* GeSiC<sub>3</sub> (space group #8), neutral germanium on the silicon site (Ge<sub>Si</sub>), cell size N<sub>atoms</sub> = 50: DFT (PBEsol) (remark: doubtful: it relaxed to a cell whose proportions differ from the given one's by over 8%) density of electronic states g(E) within roughly 0.4 eV on either side of the Fermi level 0.102 states/eV per atom
* Ir<sub>3</sub>Ca<sub>2</sub>Si (space group #166), neutral hydrogen in an interstitial position (H<sub>i</sub>), cell size N<sub>atoms</sub> = 24: r2SCAN meta-GGA density of electronic states g(E) within roughly 0.4 eV on either side of the Fermi level 0.535 states/eV per atom
* ZnAg<sub>2</sub>Ca<sub>2</sub> (space group #12): HSE06 hybrid DFT density of electronic states g(E) within roughly 0.4 eV on either side of the Fermi level 0.438 states/eV per atom
* dipalladium silicide (Pd<sub>2</sub>Si) (space group #157): AM05 density of electronic states g(E) within roughly 0.4 eV on either side of the Fermi level 0.208 states/eV per atom
* Sc4SnSbTe2 (space group P2/m): DFT (PBEsol) density of electronic states g(E) within roughly 0.4 eV on either side of the Fermi level 0.374 states/eV per atom, isotropic shear modulus μ (Hill approximation) 37.66 GPa, modulus of elasticity (Hill average) 95.36 GPa, VRH Poisson's ratio 0.266
* SnWS<sub>3</sub>Te (space group #44): r2SCAN meta-GGA density of electronic states g(E) within roughly 0.4 eV on either side of the Fermi level 0.328 states/eV per atom
* Ru<sub>2</sub>SrBGe<sub>2</sub> (space group #123), neutral carbon in an interstitial position (C<sub>i</sub>), cell size N<sub>atoms</sub> = 24: revTPSS density of electronic states g(E) within roughly 0.4 eV on either side of the Fermi level 0.284 states/eV per atom
* Al<sub>4</sub>Co<sub>2</sub>Sc<sub>3</sub> (space group #174), gallium at the aluminum position (Ga<sub>Al</sub>) (8-fold site), 1/12 substitution: HSE06 hybrid DFT (remark: doubtful: the cell isn't fully relaxed) density of electronic states g(E) within roughly 0.4 eV on either side of the Fermi level 0.261 states/eV per atom, spin polarization P close to the Fermi level -0.75 %, total spin magnetic moment of the cell 3.632 μ_B, maximum atom-resolved spin moment 1.607 μ_B
* Pt3B (space group P6322), P substituting for B, 1 in 6: HSE12 density of electronic states g(E) within roughly 0.4 eV on either side of the Fermi level 0.248 states/eV per atom
* Al<sub>4</sub>Ga<sub>3</sub>ZnLa<sub>2</sub> (space group #115), silicon at the gallium position (Si<sub>Ga</sub>) (5-fold site), 1/12 substitution: HSE06 hybrid DFT density of electronic states g(E) within roughly 0.4 eV on either side of the Fermi level 0.352 states/eV per atom
* Ta2W3Mo2 (space group C2/m): r2SCAN+rVV10+SOC density of electronic states g(E) within roughly 0.4 eV on either side of the Fermi level 0.508 states/eV per atom
* Zn<sub>2</sub>Cu<sub>4</sub>Y (space group #139): r2SCAN+rVV10 density of electronic states g(E) within roughly 0.4 eV on either side of the Fermi level 0.400 states/eV per atom
* Zn<sub>2</sub>Mg<sub>5</sub>Sr (space group #71): SCAN+rVV10 density of electronic states g(E) within roughly 0.4 eV on either side of the Fermi level 0.449 states/eV per atom
* WSc<sub>6</sub>Si<sub>7</sub> (space group #5), intermediate defect pair: DFT (PBEsol) (remark: doubtful: the average over energy may be far from the value at the Fermi level itself, and can even change the other way) density of electronic states g(E) within roughly 0.4 eV on either side of the Fermi level 0.517 states/eV per atom
* WAl3 (space group Pmm2), Mo substituting for W, 1 in 8: r2SCAN meta-GGA density of electronic states g(E) within roughly 0.4 eV on either side of the Fermi level 0.317 states/eV per atom
* Au<sub>2</sub>InSb (space group #187), neutral gold on the indium site (Au<sub>In</sub>), cell size N<sub>atoms</sub> = 32: WC density of electronic states g(E) within roughly 0.4 eV on either side of the Fermi level 0.320 states/eV per atom